Computed values

| Compound | System | Functional | Remark | Result |
|---|---|---|---|---|
| reaction N2* → 2 N* on Al/Cu-terminated θ-CuAl2(101) | - | harmonic transition-state theory on RPBE//rev-vdW-DF2 | the surface itself rearranges | common logarithm of the rate constant of the back reaction in s⁻¹ per site, at 300 °C and unit coverages -10.8 |
| V_O+Cl near the SiO2/Si0.75Ge0.25(001) interface, with the Si0.75Ge0.25 strained to Si | 0.3 Å into the Si0.75Ge0.25 from interface 1 | HISS | one site in one model; shallow levels aren't counted | equilibrium charge state with E_F = E_VBM of Si0.75Ge0.25 1 e; q (E_F at Si0.75Ge0.25 CBM) -1 e |
| rhombohedral LaAlO3 | substitutional vanadium impurity at the Al site, net spin 2 μB at charge 0 and 3 μB at charge -1 | r²SCAN | the carrier changes its orbital on the way; such barriers missed their lab check, and real ones can be far lower | Marcus barrier for electron capture in charge state 0 0.00 eV; E_b (Marcus), hole capture, q = -1 2.06 eV |
| Pca2₁ HfO2 with 6.25% Sc on cation sites, compensated by vacancies on 1.56% of O sites | (001) film at 0% biaxial strain, one quasi-random Hf30Sc2O63 cell, uniform polarization reversal through the tetragonal structure | HSE06 on r2SCAN+rVV10 geometries | - | calculated band-gap energy (at the transition state) 5.67 eV |
| bond scission CH3CH(CH3)OH(a) → CH3CH(CH2)OH(a) + H(a) on Mo(110) with an ethylbenzene adlayer of 1.7 molecules/nm² | 1.75 nm² cell, PhEt: ethylbenzene | harmonic transition-state theory on r2SCAN+rVV10//rev-vdW-DF2 | the same calculation in rev-vdW-DF2 missed its lab check on clean surfaces' barriers; the search may have missed a lower arrangement of the layer; may be too fast, as any rise to the separated fragments isn't counted | 200 °C forward rate constant, log10(k/s⁻¹) 5.9; 300 °C forward rate constant, log10(k/s⁻¹) 7.1; 400 °C forward rate constant, log10(k/s⁻¹) 8.0 |
| amorphous Ga-Zn oxide (Ga:Zn = 1:2) | O atom (neighbours Ga at 1.81 Å (which has 4 O), Zn at 1.93 Å (4 O), Ga at 2.21 Å (5 O); 2.85 Å from the defect) at interstitial H (charge -1; as H on metal; nearest metals Zn at 1.6 Å, Zn at 1.7 Å, Ga at 2.7 Å, Zn at 3.0 Å and Ga at 3.5 Å) | r2SCAN ΔSCF | not checked against measurements; a learned potential made the glass; usually not the lowest form at this charge; includes a lasting rearrangement of the glass; without the cell's charged background, about 0.2 eV higher per unit of positive charge | O 1s BE shift vs. mean O BE of the defect-free film -0.89 eV |
| bare a-Al2O3 | etch step COF2(g) → COF (on 1 Al and 1 O) + F (on 1 Al), with the surface's O-Al parted (COF2 breaking its C-F bond), 1.11 nm² cell | r2SCAN+rVV10 | one patch of a glass that a learned potential made | ΔZPE_rxn (separated reactants → product) 0.06 eV |
| amorphous gallium zinc oxide with an atomic Ga:Zn ratio of 1:5 | Zn atom (bonded to 4 O; 2.66 Å from the defect) at interstitial H (charge -1; as H on metal; nearest metals Zn at 1.6 Å, Zn at 1.7 Å, Zn at 2.7 Å, Zn at 2.9 Å and Zn at 3.0 Å) | r²SCAN | such values missed their lab check; a learned potential made the glass; usually not the lowest form at this charge; includes a lasting rearrangement of the glass; the sign means little, as η is near 1 | ⁶⁷Zn quadrupole coupling constant (C_Q) -25.8 MHz; quadrupolar asymmetry parameter η_Q 0.97 |
| amorphous indium zinc oxide with an atomic In:Zn ratio of 1:5 | Zn atom (with a share of the trapped electrons; neighbours O at 1.85 and 2.10 Å; nearest metal Zn at 2.42 Å; 3.02 Å from the defect) at interstitial H (charge -1; as a hydroxyl; nearest metals Zn at 2.4 Å, Zn at 2.4 Å, In at 2.6 Å, Zn at 2.7 Å and In at 2.9 Å) | r²SCAN | a learned potential made the glass; it may ionize in a larger cell; metals trap two of the electrons, and in HSE06 such forms are almost never as stable as charge +1 | additional s electron count in the atom's sphere compared with its defect-free value 0.15 |
| SiMe4 adsorbed on fluorinated bixbyite In2O3(111), with 3.4 bridging F per nm² | coverage 0.56 per nm², intact | r2SCAN+rVV10 | - | d_min(C_ads···In_surf), nonbonded 2.92 angstrom; largest change in Si–C bond distance upon adsorption 0.011 angstrom |
| mono-H-terminated Si(100)-(2×1) (one H bonded to each dimer atom) | etch step F2(g) → F (on a further Si) + F (on its neighbour Si), with the surface's Si-Si and Si-Si parted, and Si-Si formed (the first reaction of F2 near the Si-Si back bond of (*Si)2(*SiH)SiH), 1.18 nm² cell | rev-vdW-DF2//r2SCAN+rVV10 | not checked against measurements | reaction energy ΔE_r from the isolated reactants to the product -5.81 eV |
| reaction Mo(CH3NCH2)* → Mo* + CH3NCH2* on Mo/Si-terminated tetragonal MoSi2(110) | - | harmonic transition-state theory on optB88-vdW//rev-vdW-DF2 | the same calculation in rev-vdW-DF2 missed its lab check on barriers; the saddle has no imaginary mode on a rigid slab | 200 °C forward rate constant, log10(k/s⁻¹) 5.3; 300 °C forward rate constant, log10(k/s⁻¹) 6.5; 400 °C forward rate constant, log10(k/s⁻¹) 7.3; common logarithm of the rate constant of the back reaction in s⁻¹ per site, at 300 °C and unit coverages 6.8 |